[hybrid DFT (HSE06)] NiSe2 (Pa-3): near-Fermi-level density of states (DOS, window half-width ≈ 0.4 eV) = 0.511 states/eV per atom
[DFT-PBEsol] NpCu4Al8 (I4/mmm, #139), (001)-plane biaxial strain: +4.5%, cell clamped out of plane (remark: doubtful): near-Fermi-level density of states (DOS, window half-width ≈ 0.4 eV) = 0.709 states/eV per atom, strain-induced change in total energy = 46.84 meV atom⁻¹
[MVS] Zr4HfAlN6 (C2/m, #12), (001)-plane biaxial strain: +1%, cell clamped out of plane: near-Fermi-level density of states (DOS, window half-width ≈ 0.4 eV) = 0.251 states/eV per atom
[TASK] Pd3TaTeSe7 (Pm, #6): near-Fermi-level density of states (DOS, window half-width ≈ 0.4 eV) = 0.378 states/eV per atom